1. orthorhombic ordered In0.4Ga0.6P0.4As0.6 in Imm2, biaxial ε_∥ = +1%, (001) plane: HSE06 hybrid DFT lowest optical phonon at the zone centre (negative if imaginary) 53.57 cm⁻¹
2. tetragonal Cd4SbAsI2 in I-4: DFT-LDA hole mass (harmonic mean over directions) 0.535 m_e, energy of mixing from Cd2AsI and Cd2SbI in the I-42d structure 1.334 meV/atom
3. monoclinic ordered Cs1.5Rb0.5CuP in Pm, biaxial ε_∥ = -2.4%, (100) plane: r2SCAN meta-GGA (remark: doubtful) mean electronic relative permittivity 6.150, long-wavelength refractive index (mean over directions) 2.480
4. cubic ScLiC in F-43m: PET-OMAD-S+D3(BJ) (machine-learned potential) energy of formation -0.33 eV per atom